Calculated properties

crystal	space group	functional	spin moment of W [μB]
WCl4	C2/m	vdW-DF2	0.00
WTe2 (tungsten(IV) telluride)	Pmn2_1, #31	revTPSS	0.00
monoclinic tungsten(IV) oxide	P2_1/c, #14	optB86b-vdW	0.00
β-tungsten oxide (W10O29)	-	vdW-DF-cx	0.00